First-principles data

Q: What does r2SCAN+rVV10 give for the band of the skeletal bend at C bonded to Mo and O (mixed with the skeletal bend at Mo bonded to five C and O; the 2nd highest in wavenumber of 4 such; 3 modes per cell) at the reacting site after the step Mo(CO)6 → Mo(CO)5* + CO on α-cristobalite SiO2(101) with 4.9 single silanols per nm² (1.6 nm² cell) (remark: such values missed their lab check in r2SCAN+rVV10; the product may have lower forms)?
A: The minimum harmonic wavenumber among the band's modes is 538 cm^-1 and the harmonic vibrational frequency of the band's highest mode is 558 cm^-1.

Q: What does r2SCAN+rVV10 give for the band of the bend of SiH bonded to three Si (2 modes per cell) at the reacting site before the step BH3(g) + H* → BH2* + H2(g) (at a surface Ge atom next to Si) on H-covered Si(001)-2×1 (2.4 nm² cell)?
A: The minimum harmonic wavenumber among the band's modes is 612 cm^-1 and the harmonic vibrational frequency of the band's highest mode is 622 cm^-1.